First-principles data

first intermediate in the aqueous cleavage of the B-O bond of B(OH)2-OB(OH)2 (a cluster model of B2O3) by water, 3 further explicit waters, in pure water, associative path; at this point: adduct
functional: ωB97M-V/SMD//B3LYP-D4
Wiberg bond order between the central B and the leaving O: 0.73
IAO charge on the central B atom: 0.91 e
IAO partial charge of the leaving oxygen atom: -0.74 e

gas-phase ligand-exchange reaction SnCl4 + Si2H6 → SnHCl3 + SiH3SiH2Cl
functional: ωB97M-V//ωB97X-D3(BJ)
remark: not checked against measurements
activation enthalpy ΔH‡ at 298 K for the singlet pathway from isolated reactants: 127.6 kJ/mol

an O vacancy holding two H in amorphous InGaZnO4 (cooled at 270 K/ps), Fermi level at the conduction band minimum, against ½O2 and ½H2
functional: DD-PBE0
remark: a learned potential made the glass; not checked against measurements
root-mean-square deviation of the formation energy from its site average, charge +2: 0.57 eV
root-mean-square deviation of the formation energy from its site average, charge 0: 0.73 eV

pair of neutral Li and Cl atoms in vacuum, spin-polarized (unrestricted), lowest state found
functional: scalar-relativistic r2SCAN
⟨S^2⟩ at 1.2 Å separation: 0.00
⟨S^2⟩ at 1.3 Å separation: 0.00
⟨S^2⟩ at 1.4 Å separation: 0.00
⟨S^2⟩ at 1.5 Å separation: 0.00